Calculated properties

With r2SCAN+rVV10, we obtain for TiMo6Te6 (space group No. 12) a shear modulus μ of 20 GPa and an elastic modulus (E) of 51 GPa.